Computed values

r2SCAN+rVV10 run on clean (100) surface of TiN, reaction MoCl5 → MoCl4* + Cl* at a full inhibitor layer of 1,2-ethanedithiol (bound by ethanedithiol → C2H5S2* + ½ H2; 3.4 per nm²), A = 1.78 nm² per cell (remark: other bonds change too; the inhibitors move aside, over an unknown barrier; the reference layer relaxed to a lower form) finished: Bader charge of the reacting Ti atom at the transition state = 1.97 e, Bader charge of the reacting Mo atom at the transition state = 1.70 e, Bader charge of the reacting Cl atom at the transition state = -0.65 e